DFT results

## amorphous Ga-Zn oxide (Ga:Zn = 5:1), Ga atom (bonded to 5 O; 3.51 Å from the defect) at interstitial H (charge -1; as H on metal; nearest metals Ga at 1.5 Å, Zn at 2.0 Å, Ga at 3.0 Å, Ga at 3.3 Å and Ga at 3.3 Å)
DFT (r2SCAN) results
remark: not checked against measurements; a learned potential made the glass; usually not the lowest form at this charge; includes a lasting rearrangement of the glass; without the cell's charged background, about 0.2 eV higher per unit of positive charge; with the core hole its sign may differ
initial-state Ga 1s core-level binding energy shift relative to the Ga average in the defect-free film: 0.30 eV
ΔE_B(Ga 1s, initial state) with respect to the same site in the defect-free cell: 0.01 eV

## amorphous In-Ga-Zn-O (In:Ga:Zn = 1:4:1), Ga atom (bonded to 4 O; 3.87 Å from the defect) at an O vacancy holding two H (charge +2; as one H on metal and a hydroxyl; the missing O was bonded to 2 Ga and 1 Zn; nearest metals Ga at 1.9 Å, Ga at 2.2 Å, Zn at 2.6 Å, Ga at 3.0 Å and Ga at 3.6 Å)
DFT (r2SCAN) results
remark: not checked against measurements; a learned potential made the glass; without the cell's charged background, about 0.2 eV higher per unit of positive charge; with the core hole its sign may differ
initial-state Ga 1s core-level binding energy shift relative to the Ga average in the defect-free film: 0.14 eV
ΔE_B(Ga 1s, initial state) with respect to the same site in the defect-free cell: 0.00 eV

## a-InGaO (In:Ga = 1:5), Ga atom (with a share of the trapped electrons; neighbours O at 1.94, 1.99 and 2.13 Å; nearest metal Ga at 2.92 Å; 1.89 Å from the defect) at an O vacancy (charge 0; the missing O was bonded to 3 Ga; nearest metals Ga at 1.9 Å, Ga at 2.2 Å, Ga at 2.4 Å, Ga at 2.6 Å and Ga at 3.9 Å)
DFT (r2SCAN) results
remark: not checked against measurements; a learned potential made the glass; with the core hole its sign may differ
initial-state Ga 1s core-level binding energy shift relative to the Ga average in the defect-free film: -0.45 eV
ΔE_B(Ga 1s, initial state) with respect to the same site in the defect-free cell: -0.59 eV

## amorphous Ga-Zn oxide (Ga:Zn = 2:1), Ga atom (bonded to 4 O; 2.46 Å from the defect) at interstitial H (charge +1; as a hydroxyl; nearest metals Ga at 2.4 Å, Ga at 2.5 Å, Zn at 2.5 Å, Ga at 2.6 Å and Ga at 3.4 Å)
DFT (r2SCAN) results
remark: not checked against measurements; a learned potential made the glass; includes a lasting rearrangement of the glass; without the cell's charged background, about 0.2 eV higher per unit of positive charge; with the core hole its sign may differ
initial-state Ga 1s core-level binding energy shift relative to the Ga average in the defect-free film: 0.14 eV
ΔE_B(Ga 1s, initial state) with respect to the same site in the defect-free cell: -0.17 eV

## a-InGaO (In:Ga = 1:2), Ga atom (bonded to 4 O; 3.54 Å from the defect) at an O vacancy with one H 4.3 Å away (charge +1; as H on metal; the missing O was bonded to 1 In and 2 Ga; the metals nearest to the vacant site are Ga at 1.9 Å, In at 2.0 Å, Ga at 2.3 Å, In at 2.9 Å and Ga at 3.5 Å)
DFT (r2SCAN) results
remark: not checked against measurements; a learned potential made the glass; without the cell's charged background, about 0.2 eV higher per unit of positive charge; with the core hole its sign may differ
initial-state Ga 1s core-level binding energy shift relative to the Ga average in the defect-free film: 0.78 eV
ΔE_B(Ga 1s, initial state) with respect to the same site in the defect-free cell: 0.52 eV

## amorphous In-Ga-Zn-O (In:Ga:Zn = 3:2:1), Ga atom (neighbours O at 1.80, 1.88 and 2.01 Å; H at 1.57 Å; nearest metal In at 3.18 Å; 1.57 Å from the defect) at an O vacancy holding one H (charge -1; as H on metal; the missing O was bonded to 1 In, 1 Ga and 2 Zn; nearest metals Ga at 1.8 Å, Zn at 2.1 Å, In at 2.4 Å, Zn at 2.7 Å and Ga at 3.2 Å)
DFT (r2SCAN) results
remark: not checked against measurements; a learned potential made the glass; it may ionize in a larger cell; metals trap two of the electrons, and in HSE06 such forms are almost never as stable as charge +1; without the cell's charged background, about 0.2 eV higher per unit of positive charge; with the core hole its sign may differ
initial-state Ga 1s core-level binding energy shift relative to the Ga average in the defect-free film: 0.52 eV
ΔE_B(Ga 1s, initial state) with respect to the same site in the defect-free cell: 0.18 eV